formula	symmetry	case	functional	remark	substitution energy [eV]
Ti2Pd3	C2/m	Cd substituting for Ti, 1 in 12	GGA-PBEsol	-	0.56
V<sub>3</sub>AsN	No. 63	O on the N site, substituted fraction x = 1/6	GGA-PBEsol	-	-0.71
SiGe	No. 58	Sb on the Ge site, substituted fraction x = 1/16	optPBE-vdW	doubtful: it includes the strain energy of another functional's geometry	1.18
calcium thiosilicate	No. 70	Y on the Ca site, substituted fraction x = 1/8	r2SCAN+D3(BJ)-ATM	doubtful: it includes the strain energy of another functional's geometry	1.10
MnFe3Se4	P-42m	As substituting for Se, 1 in 16	HSE	doubtful: it includes the strain energy of another functional's geometry	2.47
Hf<sub>2</sub>Ti<sub>2</sub>CN<sub>3</sub>	No. 123	Si on the C site, substituted fraction x = 1/4	GGA-PBEsol	-	3.55
Cr<sub>2</sub>Rh	No. 227	vanadium on the Cr site, substituted fraction x = 1/16	BLYP	doubtful: it includes the strain energy of another functional's geometry	-0.34
In4GaAl2As7	Cm	Si substituting for As (site 3 of 7), 1 in 21	GGA-PBEsol	-	1.57
Hf<sub>3</sub>ZrC<sub>2</sub>N<sub>2</sub>	No. 99	P on the C site (next to 5 Hf and 1 Zr), substituted fraction x = 1/8	GGA-PBEsol	-	1.46
In<sub>3</sub>PAsSb	No. 115	Ge on the In site (next to 2 As and 2 P), substituted fraction x = 1/12	SCAN+rVV10	doubtful: it includes the strain energy of another functional's geometry	1.18
Y<sub>2</sub>AuCuSi<sub>2</sub>	No. 187	Ni on the Cu site, substituted fraction x = 1/4	PET-OMat-S (machine-learned potential)	-	-0.32
Bi<sub>3</sub>InS<sub>6</sub>	No. 8	Sb on the Bi site (site 3 of 3), substituted fraction x = 1/9	MS0	doubtful: it includes the strain energy of another functional's geometry	0.21